Calculated properties

Crystal	Space group	Case	Theory	Resistivity at 300 K [μΩ cm]
Ba2MgCu	R3m	on the lattice of Ba2MgPd	GGA-PBEsol	50